* the fcc Cu(111) / L10 TiAl(101) junction, listed from the bottom up, matched at 18:7 surface cells, strained by up to 1%, each crystal's close-packed rows turned from the last one's by 19°: LDA + Landauer transport (remark: the same calculation in r2SCAN missed its lab check on sharp joins of pure metals; an idealized interface; its magnetic state is unsure) spin-up channel area-specific resistance 2.22 fΩ m², spin-down specific resistance 2.22 fΩ m²
* Mn at the (11-23)[1-100] symmetric tilt grain boundary in hcp Ru, substituting for Ru, 3.63 solute atoms per nm²: PBEsol + Landauer transport (remark: the same calculation in r2SCAN missed its lab check on pure metals' clean boundaries; what a magnetic solute adds depends strongly on the functional; may not be converged) spin-up channel area-specific resistance 1.23 fΩ m², spin-down specific resistance 1.28 fΩ m²
* Co at the Σ11 STGB (boundary plane (113), tilt axis [1-10]) in fcc Cu, Cu-site substitution, solute areal density 4.72 nm⁻²: LDA + Landauer transport (remark: the same calculation in r2SCAN missed its lab check on pure metals' clean boundaries; the solute hardly binds there; the solute's site lies off the boundary plane; the functionals differ widely on the added resistance; what a magnetic solute adds depends strongly on the functional; may not be converged) spin-up channel area-specific resistance 0.250 fΩ m², spin-down specific resistance 1.38 fΩ m²
* (11-25) symmetric tilt grain boundary about the [1-100] axis in hcp Ti: PBEsol + Landauer transport (remark: the same calculation in r2SCAN missed its lab check; a lower structure may exist; may depend on the cell's size; its magnetic state is unsure) spin-up channel area-specific resistance 7.04 fΩ m², spin-down specific resistance 7.04 fΩ m²
* hcp Ru(0001) / 14.3 O atoms per nm² / CsCl-type RuAl(110) junction, listed bottom to top, 15:8 surface-cell match, strain ≤ 2%, close-packed rows parallel: r2SCAN + Landauer transport (remark: this method missed its lab check on sharp joins of pure metals; an idealized interface; may not be converged; it has moments that may be an artifact; a lower structure may exist) spin-up channel area-specific resistance 4.82 fΩ m², spin-down specific resistance 4.77 fΩ m²
* (11-23) boundary between twin-related grains of WC-type TaN: LDA + Landauer transport (remark: the same calculation in r2SCAN missed its lab check on pure metals' clean boundaries; sensitive to the cell, as the crystal has few channels; its magnetic state is unsure) spin-up channel area-specific resistance 53.1 fΩ m², spin-down specific resistance 53.1 fΩ m²
* the CsCl-type RuAl(110) / one sheet of h-BN / CsCl-type RuAl(110) junction, listed from the bottom up, matched at 5:12:5 surface cells, strained by up to 1.4%, each crystal's close-packed rows turned from the last one's by 5° then 5°, taking the sheet's zigzag rows: r2SCAN + Landauer transport (remark: this method missed its lab check on sharp joins of pure metals; an idealized interface; a layer is distorted or partly rebuilt) spin-up channel area-specific resistance 14.3 fΩ m², spin-down specific resistance 12.1 fΩ m²
* Mn segregated at the fcc Rh Σ5 (210)[001] symmetric tilt GB, Rh-site substitution, solute areal density 6.19 nm⁻²: r2SCAN + Landauer transport (remark: this method missed its lab check on pure metals' clean boundaries; what a magnetic solute adds depends strongly on the functional; may not be converged) spin-up channel area-specific resistance 1.02 fΩ m², spin-down specific resistance 1.19 fΩ m²